Simulation summary

Compound, Method, Strongest Raman line percent of area
PbFCl-type terbium oxide chloride, DFT-r2SCAN, 34